{"compound": "NaHoO2", "space_group": "C2/m", "system": "P2/m order with 50% unlike pairs", "method": "r2SCAN", "largest spin moment on one atom [μB]": 3.934, "energy relative to the R-3m order [meV/atom]": 0.000}
{"compound": "Br3 Np1", "space_group": "P6_3/m, #176", "system": "ε_biax = +2.4% in the (0001) plane, all other strains zero", "method": "PBEsol+U+SOC", "largest spin moment on one atom [μB]": 3.690, "largest orbital moment on one atom, in size [μB]": 2.717}